Calculated properties

VSi$_{2}$C$_{3}$ in Cmc2$_{1}$, Cmc21 configuration, 56% heteroatomic pairs | SevenNet-l3i5 (machine-learned potential) | relative energy taking the Cmc21 atomic ordering with 44% unlike-species pairs as zero 19.10 meV/atom